Simulation summary

According to r2SCAN+rVV10, the etch step CH3F(g) → CH3 (on 1 O) + F (on 1 Hf), with the surface's O-Hf formed, and Hf-O parted (CH3F breaking its C-F bond) on bare a-HfO₂ (A = 1.19 nm² per surface cell) (remark: not checked against measurements; one patch of a glass that a learned potential made) has an activation energy from the adsorbed state of 1.04 eV, an ETS − E_separated reactants of -0.02 eV and an Ea,rev of 1.94 eV.